DFT results

c-BN, interstitial fluorine (F_i), defect charge of +1
functional: r2SCAN meta-GGA
fluorine–boron separation for the 2nd to 3rd closest neighbouring boron atoms: 2.04 angstrom
k_stretch(F–B) for the 2nd–3rd closest B atoms to F: 7.6 eV/Å²